Simulation summary

* W3GeSi5 (Fmm2): PBEsol lattice constant a 4.555 Å, lattice constant b 13.66 Å, lattice constant c 7.875 Å, density 10.36 g/cm³, mean distance to the nearest neighbour 2.593 Å, shortest distance between two atoms 2.578 Å
* SiGeO4 (I41md): LDA volume 8.5 Å³ per atom
* Hf3CN2 (P-3m1), (10-10) surface, 5.6 Å film: PBE work function 3.84 eV
* pyrite-type tin(IV) oxide: HSE06@PBE calculated smallest direct gap 2.621 eV [experiment: SnO2 (P42/mnm): band gap = 3.6 eV (bulk)]
* Hf3ZrCN3 (R3m), (11-20) surface, 8.1 Å film: r²SCAN work function 3.14 eV
* Hf2TiSiO8 (I-4m2): SevenNet-l3i5+D3(BJ) (machine-learned potential) volume 11.5 Å³ per atom
* niobium vanadium silicide NbV2Si6 (C222), (0 0 1) slab, 19.3 Å film: PBE mean distance to the nearest neighbour 2.507 Å, distance between the film's outermost nuclei 17.43 Å, shortest distance between two atoms 2.446 Å
* (1 0 1)-oriented intermetallic Zr2Ni surface (I4/mcm), 8.0 Å film: MACE-MPA-0 (machine-learned potential) surface energy 1.72 J/m²